Simulation summary

Calculations on Ca2B2SiO7 in P-421m (+2% uniaxial strain along [100], other dimensions held) with GW (G0W0 from PBEsol) yield a calculated band gap of 8.11 eV.
With GGA-PBEsol, we obtain for Nb3Co2NiSi3 in No. 156 a density of states within about 0.2 eV of the Fermi level of 0.482 states/eV per atom.
Calculations on HgBeS2 in No. 160 with PET-OMAD-S (machine-learned potential) yield a bulk modulus of 69 GPa.
Calculations on ZnHfO3 in No. 62 with GGA-PBEsol yield a calculated band gap of 2.95 eV.